First-principles data

1. AgBS2(001) surface (C2/c), slab thickness = 9.2 Å: DFT-HSE06 ionization energy 6.81 eV
2. YNiAu (P21/c), (001) surface, 10.3 Å film: DFT-r2SCAN work function 3.81 eV
3. BaPtGa3 (I4mm), V_Ga[0] defect (4-fold site), simulation box of 25 atoms: optB88-vdW density of states within about 0.4 eV of the Fermi level 0.517 states/eV per atom
4. MgHgTe2(100) surface (Pmn21), slab thickness = 11.5 Å: HISS+SOC calculated smallest direct gap 2.094 eV
5. Lu2CAt2 (P-3m1), sheet, 1 layer: rVV10 formation energy -0.83 eV/atom
6. Mg9GaSn2 (P4/mmm), Al_Sn defect, substitution level 1/8: DFT-HSE06 (remark: doubtful: it includes the strain energy of another functional's geometry) substitution energy 0.67 eV
7. W4S6TeSe (Pm): DFT (LDA) mean electron effective mass 0.42 m_e
8. Cd3Hg2Se2S3 (Imm2): DFT-r2SCAN volume 27.1 Å³/atom
9. SrZn2Sn2(010) surface (P21/m), slab thickness = 4.5 Å: r2SCAN+SOC surface energy 0.65 J/m2
10. YPd4Al3 (R-3m), neutral Pd-on-Y antisite, 32-atom cell: DFT-HSE06 density of states within about 0.4 eV of the Fermi level 0.306 states/eV per atom
11. Sc5NCl8 (C2/m), V_Sc[0] defect (6-fold site), 28-atom simulation cell, with respect to the elemental phases: DFT-r2SCAN (remark: doubtful) formation energy 1.79 eV
12. PtNi4 (I4/m), H_i[0] defect, 30-atom supercell, Ni-rich conditions: DFT-PBEsol formation energy 0.02 eV
13. TiIr2Ga(100) surface (I4/mmm), slab thickness = 8.1 Å: PET-MAD-S 1.6 (machine-learned potential) surface energy 2.44 J/m2
14. Co2NiCu (I-4m2), V_Co[0] defect (site 1 of 2), simulation box of 32 atoms: PBEsol+DMFT largest lasting moment of a d shell in the paramagnet 1.349 μB, largest instantaneous moment of a d shell 1.762 μB
15. Cu (Fm-3m), Cr substituting for Cu, 1 in 27: HSEsol (remark: doubtful) spin polarisation near the Fermi level -11.06 %
16. K4Au7Ge2 (R-3m), Ga_Ge defect, substitution level 1/4: r2SCAN+SOC (remark: doubtful: it includes the strain energy of another functional's geometry) substitution energy -0.01 eV
17. CdZn2S2Te(11-20) surface (P3m1), slab thickness = 6.1 Å: DFT-PBEsol ionization energy 5.57 eV
18. Mn4Ir7Ge6 (Im-3m), Mg substituting for Mn, 1 in 8: r2SCAN+rVV10 (remark: not the ground state; doubtful: it includes the strain energy of another functional's geometry) substitution energy -0.42 eV
19. YSc2N3 (P-3m1), Hf_Sc defect, substitution level 1/8: vdW-DF density of states within about 0.4 eV of the Fermi level 0.093 states/eV per atom
20. gallium tantalate (Pnc2): OFR2 (remark: doubtful: it includes the strain energy of another functional's geometry) formation energy -2.50 eV/atom
21. CrIr5 (Cmmm): DFT-PBEsol density of states within about 0.2 eV of the Fermi level 0.777 states/eV per atom, spin polarisation near the Fermi level 19.41 %, shear modulus (Hill average) 237.6 GPa, Young's modulus (Hill average) 584.9 GPa, largest spin moment on one atom 1.150 μB, Poisson's ratio (Hill average) 0.231
22. HfS3 (P21/m), Bi substituting for Hf, 1 in 8: LAK net spin moment of the cell 1 μB, largest spin moment on one atom 0.128 μB
23. potassium tantalate (Cmmm), V_K[0] defect, simulation box of 30 atoms: DFT-HSE06 calculated widest gap near the Fermi level 3.621 eV, calculated gap between filled and empty levels 0.000 eV; vs measured: undoped KTaO3 (perovskite, cubic, Pm-3m): band gap 3.62 eV (286 K, second of two analyses, Faraday effect)
24. Ge2ZnO2BrCl (P-1): r2SCAN+rVV10 (remark: doubtful) mean electron effective mass 0.66 m_e